First-principles data

When the reaction O-H* + Ti(OtBu)4 → O-Ti(OtBu)3* + tBuOH (first ligand exchange) on α-cristobalite SiO2(101) at a hydroxyl coverage of 4.9 nm⁻² (one OH per silanol Si) (1.63 nm² surface cell) is calculated with r²SCAN+rVV10, the new Ti-O bond length in the product is 1.84 Å.